Computed values

We ran r²SCAN+rVV10 on an isolated slab with 8 metal-atom layers built from bulk ferroelectric Pca21 HfO₂ in the (101) orientation (polar axis c, at +3% biaxial strain, bare) (remark: not checked against measurements; it may have no barrier to the lower form; only metastable; the k-mesh can miss a band edge) and found that its electron affinity (from the bulk band edge, polarization's positive face) is 1.07 eV and its electron affinity (from the bulk band edge, polarization's negative face) is 2.52 eV.
When a free-standing (-111) film of 3 cation layers cut from monoclinic (P21/c) ZrO2 (bare) is calculated with one-shot HSE06 on r²SCAN+rVV10 orbitals and geometries (remark: not checked against measurements; the k-mesh can miss a band edge), the electron affinity (from the bulk band edge, mean of both faces) is 2.57 eV.
We ran one-shot HSE06 on r²SCAN+rVV10 orbitals and geometries on an isolated slab with 6 metal-atom layers built from bulk ferroelectric Pca21 Hf₀.₅Zr₀.₅O₂ in the (010) orientation (polar axis c, Hf and Zr in alternate planes, with 2 × (O added as a peroxide) on each face per 27 Å² cell) (remark: not checked against measurements; the k-mesh can miss a band edge) and found that its electron affinity (from the bulk band edge, mean of both faces) is 4.37 eV.
We ran one-shot HSE06 on r²SCAN+rVV10 orbitals and geometries on the 10-cation-layer α-Al₂O₃(01-12) slab (corundum, R-3c) in vacuum (indexed on a 4.8 × 4.8 × 13.0 Å cell, bare) (remark: not checked against measurements; the k-mesh can miss a band edge) and found that its electron affinity (from the bulk band edge, mean of both faces) is 0.01 eV.
We ran r²SCAN+rVV10 on a substrate-free ultrathin film of anatase-type TiO₂ (parent space group I41/amd, (100) orientation, 8 cation layers) (bare) (remark: not checked against measurements; the k-mesh can miss a band edge) and found that its electron affinity (from the bulk band edge, mean of both faces) is 4.86 eV.
We ran one-shot HSE06 on r²SCAN+rVV10 orbitals and geometries on a substrate-free SnO₂ film (tetragonal rutile, P42/mnm) with (101) orientation and 6 layers of cations (with 1 × (3 O replaced by 2 N) on each face per 27 Å² cell) (remark: not checked against measurements; a one-shot gap may be too wide; the k-mesh can miss a band edge) and found that its electron affinity (from the bulk band edge, mean of both faces) is 5.15 eV.
When a cubic AlN (110) slab model (rock salt, Fm-3m, 6 cation layers, no substrate) (bare) is calculated with r²SCAN+rVV10 (remark: not checked against measurements; the k-mesh can miss a band edge), the electron affinity (from the bulk band edge, mean of both faces) is 0.04 eV.
We ran HSE06 on r²SCAN+rVV10 geometries on a substrate-free cubic CeO₂ film (Fm-3m fluorite phase, (100) orientation, 6 cation layers) (with 3 H2O taken up on each face per 29 Å² cell) (remark: not checked against measurements; some molecules are loosely bound and turn easily; sensitive to the arrangement of H; the k-mesh can miss a band edge) and found that its electron affinity (from the bulk band edge, face with the higher vacuum level) is 4.25 eV and its electron affinity (from the bulk band edge, face with the lower vacuum level) is 3.96 eV.